Computed values

AgCu6 (Immm, no. 71), (010) surface, 5.2 Å thick
functional: DFT-PBEsol
calculated band gap: 0.00 eV

IrCo5 (Cm, no. 8), neutral vacancy on the cobalt sublattice (V_Co) (site 1 of 5), 36-atom host supercell, Co-rich regime
functional: PET-OMat-S (machine-learned potential)
formation energy: 1.68 eV

21R-silicon carbide, silicon-site selenium (Se_Si) (site 1 of 7), x_Se = 14.3%
functional: DFT-r2SCAN
remark: doubtful: the moment doesn't fit the electron count, so bands are partly filled on this k-mesh
calculated gap between filled and empty levels: 0.000 eV

LaFeSi2 (Cmcm, no. 63)
functional: DFT-PBEsol
density of states within about 0.4 eV of the Fermi level: 0.625 states/eV per atom